Calculated properties

## Mg3Cu2Zn2P4 (P-3m1)
r2SCAN+SOC results
remark: The undoped crystal's own electrons and holes change the coefficient by 10 μV/K or more up to 10²⁰ per cm³ at 300 K, up to 10²⁰ at 600 K and up to 10²⁰ at 900 K, and the second set's often at heavier doping and lower temperature too. Those values, of which some even have their sign reversed, hang on the overlap, and on giving electrons and holes the same relaxation time. r2SCAN can close a real gap. HSE06 gives these bands a gap of 0.13 eV
undoped Seebeck coefficient (a, 300 K): 16 μV/K
undoped Seebeck coefficient (a, 600 K): 23 μV/K
undoped Seebeck coefficient (a, 900 K): 27 μV/K
undoped Seebeck coefficient (c, 300 K): -132 μV/K
undoped Seebeck coefficient (c, 600 K): -183 μV/K
undoped Seebeck coefficient (c, 900 K): -203 μV/K

## BaAuGa (P213)
r2SCAN+SOC results
remark: The undoped crystal's own electrons and holes change the coefficient by 10 μV/K or more up to 10²¹ per cm³ at 300 K, up to 10²¹ at 600 K and up to 10²¹ at 900 K, and the second set's often at heavier doping and lower temperature too. Those values hang on the overlap, and on giving electrons and holes the same relaxation time. r2SCAN can close a real gap. HSE06 gives these bands no gap
undoped Seebeck coefficient (300 K): 13 μV/K
undoped Seebeck coefficient (600 K): 24 μV/K
undoped Seebeck coefficient (900 K): 32 μV/K

## AgHg2AlSe4 (I-42m)
HSE06+SOC results
undoped Seebeck coefficient (a, 600 K): -635 μV/K
undoped Seebeck coefficient (a, 900 K): -418 μV/K
undoped Seebeck coefficient (c, 600 K): -587 μV/K
undoped Seebeck coefficient (c, 900 K): -389 μV/K

## Ag2HgGeS4 (Pc)
HSE06+SOC results
undoped Seebeck coefficient (900 K): -690 μV/K

## CuAsS2 (Pnma)
r2SCAN+SOC results
remark: The undoped crystal's own electrons and holes change the coefficient by 10 μV/K or more up to 10¹⁹ per cm³ at 600 K and up to 10²⁰ at 900 K, and the second set's often at heavier doping and lower temperature too. Those values, of which some even have their sign reversed, hang on the gap, and on giving electrons and holes the same relaxation time. r2SCAN usually makes a gap too narrow. HSE06 gives these bands a gap of 1.15 eV
undoped Seebeck coefficient (c, 300 K): 184 μV/K
undoped Seebeck coefficient (c, 600 K): 274 μV/K
undoped Seebeck coefficient (c, 900 K): 270 μV/K

## InSbSe2 (R-3m)
r2SCAN+SOC results
remark: The undoped crystal's own electrons and holes change the coefficient by 10 μV/K or more up to 10²⁰ per cm³ at 300 K, up to 10²⁰ at 600 K and up to 10²⁰ at 900 K, and the second set's often at heavier doping and lower temperature too. Those values hang on the overlap, and on giving electrons and holes the same relaxation time. r2SCAN can close a real gap. HSE06 gives these bands no gap
undoped Seebeck coefficient (a, 300 K): -14 μV/K
undoped Seebeck coefficient (a, 600 K): 8 μV/K
undoped Seebeck coefficient (a, 900 K): 18 μV/K
undoped Seebeck coefficient (c, 300 K): 47 μV/K
undoped Seebeck coefficient (c, 600 K): 65 μV/K
undoped Seebeck coefficient (c, 900 K): 60 μV/K

## NaPdPS4 (I4/mcm)
r2SCAN+SOC results
remark: The undoped crystal's own electrons and holes change the coefficient by 10 μV/K or more up to 10¹⁸ per cm³ at 900 K, and the second set's often at heavier doping and lower temperature too. Those values hang on the gap, and on giving electrons and holes the same relaxation time. r2SCAN usually makes a gap too narrow. HSE06 gives these bands a gap of 2.25 eV
undoped Seebeck coefficient (900 K): -457 μV/K

## stibnite Sb2S3 (Pnma)
HSE06+SOC results
undoped Seebeck coefficient (a, 900 K): 286 μV/K
undoped Seebeck coefficient (b, 900 K): -705 μV/K
undoped Seebeck coefficient (c, 900 K): 17 μV/K